Calculated properties

With r2SCAN+rVV10, we obtain for the reaction SiH3Me → SiH2Me* + H* (opening one of the surface's Si-Si bonds; SiH3Me = methylsilane) on H-terminated Si(110) (one H per top-layer Si atom) (1.25 nm² supercell) a Si-Si separation at the saddle point (bond formed in the reaction) of 2.45 Å, a H–Si separation at the saddle point for the bond that forms of 1.80 Å, a dTS(Si–H) of the bond cleaved in the reaction of 1.96 Å, a transition-state distance of the cleaved Si-Si bond of 2.50 Å and a lower bound for the imaginary normal-mode frequency of the first-order saddle point of 624 cm^-1.

With r2SCAN+rVV10, we obtain for the reaction Si2H6(g) → Si2H5* + H* (dissociative adsorption) at the two atoms of one dimer (bare Si and bare Si) on clean Si0.75Ge0.25(001)-(2×1) surface, pseudomorphically strained to Si (−1.0% strain) (2.36 nm² surface cell) (remark: one random arrangement of the alloy) a transition-state interatomic distance of the Si–Si bond made in the reaction of 2.90 Å, a TS distance between the H and Si atoms that become bonded of 1.62 Å, a TS bond length of the Si–H bond that is cleaved of 1.69 Å and a lower bound on the size of the imaginary frequency along the reaction coordinate at the TS of 139 cm^-1.

With r2SCAN+rVV10, we obtain for the reaction SiH4(g) + H* → SiH3* + H2(g) (exchange with a surface group; the molecule's Si atom gives one of its own H atoms to the leaving group, and takes the surface's) at a surface Si atom on H-covered Si(001)-2×1, with one P atom just under the site (2.36 nm² cell) a transition-state interatomic distance of the Si–Si bond made in the reaction of 3.92 Å, a TS distance between the Si and H atoms that become bonded of 2.92 Å, a transition-state interatomic distance of the H–H bond made in the reaction of 1.15 Å, a length of the shortest of 3 scissile Si–H bonds in the TS geometry of 1.49 Å, a length of the longest of 3 scissile Si–H bonds in the TS geometry of 1.64 Å and a lower bound on the size of the imaginary frequency along the reaction coordinate at the TS of 1045 cm^-1.

With r2SCAN+rVV10, we obtain for the reaction Si2H6(g) → SiH3* + SiH3* (dissociative adsorption) at the two atoms of one dimer (bare Si and bare Si) on strained Si0.25Ge0.75(001)-(2×1):H, lattice-matched in plane to Si (−3.0%), with the reaction site excluded from the H coverage (2.36 nm² surface cell) (remark: one random arrangement of the alloy) a Si-Si distance at the transition state (a bond that the reaction forms, shorter of two) of 2.85 Å, a Si-Si distance at the transition state (a bond that the reaction forms, longer of two) of 3.32 Å, a d(Si–Si) at the TS (bond cleaved) of 2.45 Å and a lower bound on the size of the imaginary frequency along the reaction coordinate at the TS of 120 cm^-1.

Calculations on the reaction Si2H6(g) → Si2H5* + H* (dissociative adsorption) at the two atoms of one dimer (bare Si and bare Si) on clean Si0.5Ge0.5(001)-2×1 (2.46 nm² cell) with r2SCAN+rVV10 (remark: one random arrangement of the alloy) yield a transition-state interatomic distance of the Si–Si bond made in the reaction of 2.79 Å, a TS distance between the H and Si atoms that become bonded of 1.60 Å, a TS bond length of the Si–H bond that is cleaved of 1.73 Å and a lower bound on the size of the imaginary frequency along the reaction coordinate at the TS of 137 cm^-1.

Calculations on the reaction SiH2Cl2(g) → SiHCl2* + H* (dissociative adsorption) at the two atoms of one dimer (bare Si and bare Si) on clean silicon (001) 2×1 surface with one antimony atom in the nearest like top-layer site not bonded to the site (2.36 nm² surface cell) with r2SCAN+rVV10 yield a transition-state interatomic distance of the Si–Si bond made in the reaction of 2.89 Å, a TS distance between the H and Si atoms that become bonded of 1.67 Å, a TS bond length of the Si–H bond that is cleaved of 1.61 Å and a lower bound on the size of the imaginary frequency along the reaction coordinate at the TS of 90 cm^-1.

With r2SCAN+rVV10, we obtain for the reaction SiH2Cl2(g) → SiH2Cl* + Cl* (dissociative adsorption) at the two atoms of one dimer (bare Si and bare Si) on otherwise H-covered Si(001)-2×1, with one C atom in the nearest like top site that isn't bonded to the site (2.36 nm² cell) a transition-state interatomic distance of the Si–Si bond made in the reaction of 3.03 Å, a TS distance between the Cl and Si atoms that become bonded of 2.41 Å, a TS bond length of the Si–Cl bond that is cleaved of 2.17 Å and a lower bound on the size of the imaginary frequency along the reaction coordinate at the TS of 59 cm^-1.